Calculated properties

rev-vdW-DF2 gives the elementary step Ir(1,5-cyclooctadiene)(cyclopentadienyl)* → Ir(cyclo[CCH2CH2CHCHCH2CH2CH])(cyclopentadienyl)* + H* over Ir(211) (cod: 1,5-cyclooctadiene) (remark: this method missed its lab check; an adsorbate's ring lies on the surface, and has nearly left its metal; the barrier may be far too high, as the path may not begin at the reactant's lowest pose) an activation barrier from the adsorbed reactant of 1.06 eV.
PBEsol ΔSCF on r2SCAN+rVV10 geometries gives an O atom (bonded to P, and to Si of the surface) of intact adsorbed BuPO3H2 on amorphous SiO2 with 4.1 F atoms/nm² (adsorbate coverage of 0.69 per nm²) (remark: not checked against measurements; one small patch, and a learned potential made the glass; the surface is metastable, as it has a lower form) a core-level O 1s binding-energy shift (relative to O bonded to P in gaseous BuPO3H2) of 2.48 eV.
r2SCAN+rVV10 with HSE06 band edges gives the Ni_{Al} defect in Al2SbAs [P-4m2] (ordered phase of the alloy, optimal growth conditions for incorporation, chemical potentials of -0.86 eV (Ni) and -0.48 eV (Al) relative to their elemental references) (remark: not checked against measurements) a formation energy with Fermi level at valence band top (charge +1) of 2.11 eV, a formation energy with Fermi level at valence band top (charge 0) of 2.27 eV, a formation energy with Fermi level at valence band top (charge -1) of 2.82 eV, a formation energy with Fermi level at valence band top (charge -2) of 4.42 eV and a formation energy with Fermi level in mid gap of 2.16 eV.
RPBE//rev-vdW-DF2 predicts that the surface reaction SiH2CH2CHCH2_ads → SiHCH2CHCH2_ads + H_ads on NiSi(010) terminated by both Ni and Si atoms (axis convention b < a < c) (remark: not checked against measurements) has a reaction energy (each species adsorbed separately) of -0.21 eV.
RPBE on r2SCAN geometries gives Zn solute in molybdenum phosphide [P-6m2] (rich limits from the elemental reference phases or the onset of spontaneous vacancy formation, neglecting secondary compound phases) (remark: the same calculation in r2SCAN missed its lab check; this route is in doubt) an equilibrium activation energy of diffusion by Mo vacancies, from its most stable site (Mo-rich) of 7.40 eV and an equilibrium activation energy of diffusion by Mo vacancies, from its most stable site (P-rich) of 4.24 eV.
HSE06 on r2SCAN geometries predicts that a Ga atom (bonded to 4 O; 3.56 Å from the defect) at an O vacancy holding one H (charge -1; as H on metal; the missing O was bonded to 2 Ga and 1 Zn; nearest metals Ga at 1.5 Å, Ga at 1.7 Å, Zn at 2.3 Å, Ga at 3.2 Å and Ga at 3.3 Å) in amorphous In-Ga-Zn oxide (In:Ga:Zn = 1:3:2) (remark: such values missed their lab check; a learned potential made the glass; metals trap two of the electrons, and in HSE06 such forms are almost never as stable as charge +1) has a quadrupole coupling C_Q of ⁷¹Ga of -8.4 MHz.
HSE06 (partly with r2SCAN force constants) + T-matrix and Boltzmann transport predicts that Ti on In's site in wurtzite InN [P63mc] (charge +1, no free-carrier scattering, 1e20 defects/cm³, averaged over directions) (remark: the same calculation in r2SCAN missed its lab check on dopants that give free carriers; the defect's scattering is probably a little low; from a small supercell, whose images affect the defect strongly) has a lattice thermal conductivity at 300 K (free paths limited by boundaries to 20 nm) of 10.4 W/(m K), a lattice thermal conductivity at 300 K (free paths limited by boundaries to 100 nm) of 23.1 W/(m K) and a lattice thermal conductivity at 300 K (free paths limited by boundaries to 1000 nm) of 45.7 W/(m K).
G0W0@r2SCAN + r2SCAN relaxation energies gives the Pt_{Y} defect in YAl3N4 [Cm] (atomically ordered alloy) (remark: spin-orbit coupling matters here, and is left out; less sure for a partly filled d or f shell; the host's gap may be too narrow; not converged with the cell's size; not checked against measurements) a transition level above valence band (+2/+1) of 0.67 eV, a transition level above valence band (+1/0) of 1.46 eV, a transition level above valence band (0/-1) of 2.15 eV and a transition level above valence band (-1/-2) of 3.04 eV.
r2SCAN predicts that oxygen vacancy (V_O) close to the interface between amorphous La2O3 and amorphous HfO2 (interface 1, depth 3.2 Å into a-HfO2, first shell of 4 Hf, Fermi energy at the a-La2O3 VBM, molecular O2 as reference) (remark: one site in one model; not checked against measurements) has a formation energy (charge +1) of 3.61 eV and a formation energy (charge 0) of 6.32 eV.
HSE06 on r2SCAN geometries predicts that arsenic-doped diamond (Fd-3m, 0.781% of C sites substituted, 1.4×10²¹ cm⁻³) (periodic charge-neutral doping, pristine r2SCAN lattice constants, SOC not included) (remark: this method missed its lab check; the mass is rough, as the band is strongly mixed) has an optical effective mass of the electrons of 0.417 m_e and a unscreened plasma energy of 2.14 eV.
optB88-vdW//rev-vdW-DF2 predicts that Rh(CH2CHCH2)* on Al/Rh-terminated RhAl(110) precovered with 3.0 I*/nm² (surface cell area 1.01 nm²) (remark: the same calculation in rev-vdW-DF2 missed its lab check on clean surfaces) has a formation energy (against Rh(s), CH4(g) and H2(g)) of 2.38 eV and a change in adsorption energy from the clean surface (positive if weaker) of -0.46 eV.
binary-encounter-Bethe (BEB) theory on Hartree-Fock orbitals with an ωB97M-V threshold predicts that gaseous MoF4(NH2) (name: amidotetrafluoromolybdenum) (remark: not checked against measurements) has a total electron-impact ionization cross section at 10 eV of 0.00235 Å², a total electron-impact ionization cross section at 12 eV of 0.0755 Å² and a total electron-impact ionization cross section at 15 eV of 0.268 Å².
HSE06 on r2SCAN geometries predicts that a Ga atom (neighbours O at 1.80, 1.86, 1.86 and 1.98 Å; nearest metal Ga at 2.99 Å; 2.76 Å from the defect) at an O vacancy (charge +2; the missing O was bonded to 2 Ga and 1 Zn; nearest metals Zn at 1.9 Å, Ga at 2.5 Å, Ga at 2.8 Å, Ga at 2.8 Å and Ga at 3.2 Å) in amorphous Ga-Zn oxide (Ga:Zn = 2:1) (remark: such values missed their lab check; a learned potential made the glass) has a quadrupole coupling C_Q of ⁷¹Ga of 23.3 MHz and a field-gradient asymmetry η of 0.76.
r2SCAN+rVV10 predicts that one NH3 molecule on free-standing monolayer h-BN with a 13-atom hole (the three rings about one B) whose 9 rim atoms each carry one H (in its physisorption well) has a distance of its centre of mass from the sheet's mid-plane of 1.73 Å, a lateral distance of its centre of mass from the defect's centre of 0.87 Å, an angle between the line from the molecule's N to the mean of its H and the normal that points away from the sheet of 15 degrees, a Bader charge of the molecule of 0.01 e, a shortest distance from the molecule's N to the sheet's H of 2.49 Å and a shortest distance from the molecule's H to the sheet's H of 2.44 Å.
r2SCAN+rVV10 with HSE06 band edges gives Pb on Al's site in GaAlSb2 [P-4m2] (an ordered alloy) (remark: this method missed its lab check) a highest stable charge of 1 e and a lowest stable charge of 0.00 e.
r2SCAN+rVV10//rev-vdW-DF2 gives HI dissociation (HI* → H* + I*) on Al/Ni-terminated NiAl(110) carrying 7.5 preadsorbed I per square nanometre (surface cell area 0.94 nm²) (remark: the same calculation in rev-vdW-DF2 missed its lab check on clean surfaces' barriers; the barrier may be too high, as the path starts above the reactants' lowest state; the layer rearranges into a higher form than its reference, and a lower one may exist) an activation barrier from the adsorbed reactant of 0.67 eV and an energy of the transition state relative to the gas-phase reactant of 0.33 eV.